The reaction HfCl4 → HfCl3* + Cl* at a full inhibitor layer of pinacolborane (bound by HBpin + H* → BC6H12O2* + H2; 3.3 per nm²), less one molecule per cell, on amorphous HfO₂ with 6.7 OH/nm² (1.19 nm² cell) was studied in HSE06-D3(BJ)//r2SCAN+rVV10 (remark: not checked against measurements; one patch of a glass that a learned potential made), where its energy change of reaction from isolated reactants to adsorbed products equals -1.48 eV.